First-principles data

Task: estimate the the study of adsorption in the RPA (on RPBE's orbitals and structures) result for the (0001) surface of Nb3GaC2 (space group P63/mmc).
Answer: RPA site-preference energy of CO (top minus best other site) 0.65 eV

Q: What does the study of adsorption in the RPA (on RPBE's orbitals and structures) give for a (001)-oriented surface of As1 Cu1 Ge1 Hf1 (space group P4/nmm)?
A: The RPA site-preference energy of CO (top minus best other site) is -0.54 eV.

Q: What does the study of adsorption in the RPA (on RPBE's orbitals and structures) give for a (100)-oriented surface of As1 Pd2 Sn1 (space group P21/c) (sites: 2)?
A: The RPA site-preference energy of CO (top minus best other site) is -0.47 eV.

Q: What does the study of adsorption in the RPA (on RPBE's orbitals and structures) give for a (111)-oriented surface of La1 Rh3 (space group Pm-3m) (sites: 2)?
A: The RPA site-preference energy of CO (top minus best other site) is 0.31 eV.

Task: estimate the the study of adsorption in the RPA (on RPBE's orbitals and structures) result for a (100)-oriented surface of As1 Pb2 Pd3 (space group Cmc21).
Answer: RPA site-preference energy of CO (top minus best other site) -0.16 eV

Q: What does the study of adsorption in the RPA (on RPBE's orbitals and structures) give for a (001)-oriented surface of Ga3 Mo1 Ru4 (space group I4/mmm) (sites: 2)?
A: The RPA site-preference energy of CO (top minus best other site) is -0.31 eV.

Task: estimate the the study of adsorption in the RPA (on RPBE's orbitals and structures) result for the (111) surface of L12 TiPd3 (space group Pm-3m) (sites: 2).
Answer: RPA site-preference energy of CO (top minus best other site) 0.28 eV

Task: estimate the the study of adsorption in the RPA (on RPBE's orbitals and structures) result for the (0001) surface of MoPd3 (space group R-3m).
Answer: RPA site-preference energy of CO (top minus best other site) 0.49 eV and E(top) − E(best other site) for H in the RPA 0.65 eV

Task: estimate the the study of adsorption in the RPA (on RPBE's orbitals and structures) result for a (0001)-oriented surface of C2 Nb2 Ta1 (space group R-3m) (sites: 2).
Answer: RPA site-preference energy of CO (top minus best other site) 0.70 eV

Q: What does the study of adsorption in the RPA (on RPBE's orbitals and structures) give for a (100)-oriented surface of Pd3 Pt4 Zn1 (space group C2/m)?
A: The RPA site-preference energy of CO (top minus best other site) is 0.22 eV.

Q: What does the study of adsorption in the RPA (on RPBE's orbitals and structures) give for a (001)-oriented surface of Al2 Pt2 Y1 (space group P4/nmm) (sites: 2)?
A: The RPA site-preference energy of CO (top minus best other site) is 0.26 eV.

Q: What does the study of adsorption in the RPA (on RPBE's orbitals and structures) give for a (001)-oriented surface of As1 Ca1 Pt5 (space group P4/mmm)?
A: The RPA site-preference energy of CO (top minus best other site) is 0.76 eV and the E(top) − E(best other site) for H in the RPA is 0.07 eV.